formula	system	method	remark	isotropic ¹⁴N hyperfine coupling a [MHz]	axial ¹⁴N hyperfine coupling b (A∥ = a + 2b) [MHz]	net spin on the atom (in its Voronoi cell) [electrons]	net s spin on the atom (in its PAW sphere) [electrons]	net p spin on the atom (in its PAW sphere) [electrons]
AlN	B_Al-N_i complex, charge +1, spin 1, about Cs symmetry, nucleus: N with 1 N at 1.27 Å, 1 B at 1.62 Å and 1 Al at 2.02 Å, part of the defect and with the most spin	HSE06	the ground state is unsure	15.4	14.5	0.836	0.021	0.579